Computed values

r²SCAN run on monoclinic Ca₂Ga₂Sr₃ (C2/m) finished: resistivity times mean free path along worst axis = 121 ×10⁻¹⁶ Ω m², spin polarisation of current = -26 %
r²SCAN run on BaMg3Ag (P63/mmc) finished: resistivity times mean free path along worst axis = 18.2 ×10⁻¹⁶ Ω m²
r²SCAN+rVV10 run on monoclinic Cu₂HfLi₂Te₄ (C2/m) finished: resistivity times mean free path along worst axis = 616 ×10⁻¹⁶ Ω m²
r²SCAN run on tetragonal As₄Ba₂Pd₃Pt (P4̄m2) finished: resistivity times mean free path along worst axis = 144 ×10⁻¹⁶ Ω m²